Calculated properties

* H-covered Si(001)-2×1, band of the Si-H stretch of SiH bonded to B and two Si (one mode per cell) at the reacting site after the step BH3(g) + H* → BH2* + H2(g) (at a surface Si atom), 2.4 nm² cell: rev-vdW-DF2 (remark: not checked against measurements; the product may have lower forms) surface-normal component of the infrared intensity per cell 10 km/mol
* (101) surface of α-cristobalite SiO2 with 4.9 Q³ silanols/nm², band of the umbrella of CH3 bonded to Si (mixed with the rock of CH3 bonded to N; 2 modes per cell) at the reacting site after the step O-H* + SiMe2(NMe2)2 → O-SiMe2(NMe2)* + HNMe2, cell area 1.6 nm²: r2SCAN+rVV10 (remark: not checked against measurements; the product may have lower forms) surface-normal component of the infrared intensity per cell 11 km/mol
* β-Si3N4(0001) (NH2: 6.0 nm⁻², NH: 6.0 nm⁻²), band of the antisymmetric N-H stretch of hydrogen-bonded NH2 bonded to Si (one mode per cell) at the reacting site after the step Mo(CO)6 → Mo(CO)5* + CO, cell area 1.5 nm²: GGA-PBEsol (remark: not checked against measurements; the product may have lower forms) surface-normal component of the infrared intensity per cell 20 km/mol
* hydroxylated α-Al2O3(0001), with 15.3 bridging OH per nm², band of the symmetric C-H stretch of CH3 bonded to C (2 modes per cell) at the reacting site after the step O-H* + Hf(MeCp)2Me(OMe) → O-Hf(MeCp)2(OMe)* + CH4, 1.4 nm² cell: GGA-PBEsol (remark: not checked against measurements; the product may have lower forms; rough, from few k-points) IR intensity per cell summed over both in-plane directions 110 km/mol
* amorphous HfO2 with a surface OH density of 6.7 nm⁻², band of the O-H stretch of OH bonded to two Hf (the 3rd highest in wavenumber of 3 such; one mode per cell), cell area 1.2 nm²: r2SCAN+rVV10 (remark: not checked against measurements; one small patch, and a learned potential made the glass) surface-normal component of the infrared intensity per cell 5.3 km/mol